Computed values

Task: estimate the r²SCAN ΔSCF result for F on O's site in monoclinic HfO2 (P21/c) (charge -1, on the O site with 3 Hf at 2.04 to 2.14 Å, atom: Hf with 6 O at 2.07 to 2.28 Å and 1 F at 2.24 Å, 2.2 Å from the defect) (remark: such values missed their lab check, which had only other elements; the frozen core may make Hf's shifts 10 to 20% too large).
Answer: initial-state part of the Hf 4f shift (relative to the perfect crystal) -0.78 eV

Task: estimate the PBEsol ΔSCF on HSE06 geometries result for a Hf atom (bonded to 6 O at 2.02 to 2.22 Å; 2.4 Å from the defect's centre; 1.5 Å into the monoclinic HfO2 from the interface) at an O vacancy (charge -1; spin moment 1 μB; 0.2 Å into the monoclinic HfO2 from the interface) in a stack of amorphous SiO2 with a monoclinic HfO2(001) overlayer (remark: atoms' shifts narrowly missed their lab check; one small model of the interface; the frozen core made Hf's shifts 21% too large in test molecules).
Answer: initial-state part of the Hf 4f shift (relative to the mean line inside the monoclinic HfO2 without the defect) -0.59 eV and final-state (screening) part of the Hf 4f shift (relative to the mean line inside the monoclinic HfO2 without the defect) -0.34 eV